First-principles data

[LDA] FeB-type TiSi (Pnma, No. 62), (0 0 1) surface plane, 9.9 Å thick film: WF = 4.3 eV
[r²SCAN] LaNiSi (I41md), (110) surface, 4.4 Å film: WF = 2.9 eV
[PBE] half-Heusler BiPtLu, (1 1 0) surface plane, 4.6 Å thick film: WF = 3.5 eV
[WC] RuTiO4 (Cmmm, No. 65), (1 0 0) surface plane, 9.7 Å thick film: WF = 5.8 eV